First-principles data

With transition-state theory on ωB97M-V//r2SCAN+rVV10, we obtain for the reaction OH* + benzotriazole → C6H4N3* + H2O on amorphous SiO2 surface bearing 4.1 OH groups per nm² (1.45 nm² slab cell, gas phase at 10 Pa) (remark: r2SCAN+rVV10 missed its lab check on sticking probabilities; one patch of a glass that a learned potential made; the slab has a lower form) a log10(r_net / s⁻¹) per site at 150 °C, competing reactions neglected of -4.2, a log10(r_net / s⁻¹) per site at 250 °C, competing reactions neglected of -2.6, a log10(r_net / s⁻¹) per site at 350 °C, competing reactions neglected of -2.4 and a log10(r_net / s⁻¹) per site at 450 °C, competing reactions neglected of -2.3.
Calculations on the reaction N-H* + Hf(OiPr)4 → N-Hf(OiPr)3* + iPrOH (Hf(OiPr)4 = tetraisopropoxohafnium) on β-Si3N4(0001) with 6.0 OH/nm² and 6.0 NH/nm² (1.50 nm² slab cell, gas phase at 10 Pa) with transition-state theory on HSE06-D3(BJ)//r2SCAN+rVV10 (remark: r2SCAN+rVV10 missed its lab check on sticking probabilities; a lower path may exist; the slab has a lower form; with estimated vibrations) yield a log10(r_net / s⁻¹) per site at 150 °C, competing reactions neglected of -0.6, a log10(r_net / s⁻¹) per site at 250 °C, competing reactions neglected of -0.5, a log10(r_net / s⁻¹) per site at 350 °C, competing reactions neglected of -1.2 and a log10(r_net / s⁻¹) per site at 450 °C, competing reactions neglected of -1.7.
With transition-state theory on rev-vdW-DF2//r2SCAN+rVV10, we obtain for the reaction O-H* + MoCl5 → O-MoCl4* + HCl at a full inhibitor layer of (dimethylamino)trimethylsilane (bound by SiMe3(NMe2) + H* → SiC3H9* + C2H7N; 2.7 per nm²) on amorphous Al2O3 with 7.2 OH per nm² (1.11 nm² cell, gas at 10 Pa) (remark: not checked against measurements; one patch of a glass that a learned potential made; the slab has a lower form; with estimated vibrations) a log10(r_net / s⁻¹) per site at 250 °C, competing reactions neglected of -7.3, a log10(r_net / s⁻¹) per site at 400 °C, competing reactions neglected of -5.9 and a log10(r_net / s⁻¹) per site at 550 °C, competing reactions neglected of -5.0.